Ca1 Na3 S4 Y1 (P-43m, no. 215) by PET-OMat-S (machine-learned potential) => K0 38 GPa
Al1 O3 V1 (P63/mmc, no. 194), parallel spin configuration by LDA => maximum local spin moment 1.817 μB
As1 Ti1 V1 (P-62m, no. 189) by MACE-MPA-0 (machine-learned potential) => isotropic shear modulus μ (Hill approximation) 79.93 GPa, E_Hill 206.0 GPa, elastic stiffness c11 252.6 GPa, elastic stiffness c12 115.5 GPa, elastic stiffness c13 116.8 GPa, elastic stiffness c33 257.5 GPa
Cu2 Se5 Sr2 Zr1 (C2/m, no. 12) by SevenNet-l3i5 (machine-learned potential) (remark: without LO-TO splitting) => highest phonon wavenumber at q = 0 (without LO–TO splitting) 192 cm-1
Al1 Ga6 Mg1 (P4/mmm, no. 123), under 5 GPa pressure by AM05 => DOS within ~0.2 eV of EF 0.355 states/eV per atom
C4H10 (P21/c, no. 14), under 4 GPa pressure by PET-OMAD-S+D3(BJ) (machine-learned potential) => volume 5.8 Å3/atom
In2Al4As5P (P3m1) by SOGGA => K0 70 GPa
C32H34N2O2S2 (P-1), at 3 GPa by HSE06+D3(BJ) (remark: doubtful: the cell isn't fully relaxed) => minimum optical phonon frequency ω_min at the Γ point (imaginary modes negative) 49.73 cm-1
Hg1 Na2 Se4 Sn1 (I-42m, no. 121) by HSE06 => calculated minimum vertical band gap 2.305 eV
Ni6Ag2SnPb11 (Pm) by r²SCAN => formation energy per atom 0.09 eV atom⁻¹
Ga3 Sn1 Sr2 Zn4 (P-4m2, no. 115), under biaxial strain of +2.4% in the (110) plane, other dimensions fixed by GGA-PBEsol => calculated electronic band gap 0.00 eV
Cd1 Cu1 O2 (I-42d, no. 122) by r²SCAN => density ρ 6.298 g/cc, average distance from each atom to its closest neighbor 2.016 Å, unit-cell parameter a 4.738 Å, average distance from the Cu site to its 4 nearest neighbors 1.950 Å